Computed values

When SeAt (P-1) is calculated with HSE06, the calculated least direct gap is 1.49 eV, the calculated band gap with spin-orbit coupling is 1.40 eV and the calculated least direct gap with spin-orbit coupling is 1.51 eV.

In the lab, LaF3 (P-3c1) shows a band gap of 10.0 eV (approximate) and a band gap of 9.7 eV. When LaF3 (P-3c1) is calculated with HSE06, the calculated least direct gap is 9.78 eV, the calculated band gap with spin-orbit coupling is 9.69 eV and the calculated least direct gap with spin-orbit coupling is 9.69 eV.

When rhombohedral ZnZrO<sub>3</sub> (zinc zirconate) (R-3c) is calculated with HSE06, the calculated least direct gap is 5.41 eV and the calculated band gap with spin-orbit coupling is 5.36 eV.

We ran HSE06 on Rb2AuNpO6 (I4/mmm) and found that its calculated least direct gap is 2.26 eV, its calculated band gap with spin-orbit coupling is 1.95 eV and its calculated least direct gap with spin-orbit coupling is 1.95 eV.

We ran r2SCAN+rVV10 on orthorhombic ZrHI<sub>3</sub> (Ima2) and found that its calculated least direct gap is 2.20 eV and its calculated band gap with spin-orbit coupling is 2.05 eV.

When trigonal Ag<sub>2</sub>ErDyO<sub>4</sub> (P-3m1) is calculated with HSE06 (remark: 4f levels left out), the calculated least direct gap is 4.23 eV.

When triclinic C<sub>14</sub>H<sub>16</sub>N<sub>6</sub>NiO<sub>4</sub>S<sub>2</sub> (P-1) is calculated with HSE06, the calculated least direct gap is 4.01 eV.

When orthorhombic BaB<sub>2</sub>S<sub>6</sub> (Cmce) is calculated with HSE06, the calculated least direct gap is 3.66 eV and the calculated band gap with spin-orbit coupling is 3.60 eV.

When monoclinic Ag<sub>2</sub>BaSiSe<sub>2</sub>S<sub>2</sub> (C2) is calculated with HSE06, the calculated least direct gap is 2.18 eV and the calculated band gap with spin-orbit coupling is 1.58 eV.

When SrPmAgS3 (P21/m) is calculated with HSE06 (remark: 4f levels left out), the calculated least direct gap is 1.92 eV.

When monoclinic Ga<sub>10</sub>PtSr<sub>3</sub>O<sub>20</sub> (C2/m) is calculated with HSE06, the calculated least direct gap is 4.11 eV, the calculated band gap with spin-orbit coupling is 3.72 eV and the calculated least direct gap with spin-orbit coupling is 3.91 eV.

We ran HSE06 on triclinic C<sub>4</sub>H<sub>16</sub>Br<sub>3</sub>CeO<sub>4</sub> (P-1) and found that its calculated least direct gap is 4.67 eV.

When monoclinic SbO<sub>2</sub>F (C2/c) is calculated with HSE06, the calculated least direct gap is 3.42 eV, the calculated band gap with spin-orbit coupling is 3.27 eV and the calculated least direct gap with spin-orbit coupling is 3.42 eV.

When CaTi2O4-type iron(II,III) oxide is calculated with HSE06, the calculated least direct gap is 1.77 eV.

When GeAsP (C2) is calculated with HSE06, the calculated least direct gap is 2.38 eV and the calculated band gap with spin-orbit coupling is 2.11 eV.

When monoclinic C<sub>14</sub>H<sub>6</sub>S<sub>4</sub> (C2/c) is calculated with r2SCAN+rVV10, the calculated least direct gap is 2.34 eV.